DFT results

| compound | space group | functional | result |
|---|---|---|---|
| Cs3CaV2O8 | C2/m | r²SCAN | ħω_p 0.59 eV; Fermi velocity v_F (rms) 0.79 ×10⁵ m/s; ρ_0 × λ 122 ×10⁻¹⁶ Ω m²; ω_p,min 0.30 eV; plasma frequency along the direction where it is highest 0.87 eV; resistivity × MFP along the best axis 61.8 ×10⁻¹⁶ Ω m² |
| RhTi6N4 | Cmcm | r²SCAN | ρλ figure of merit along the worst transport axis 20.8 ×10⁻¹⁶ Ω m² |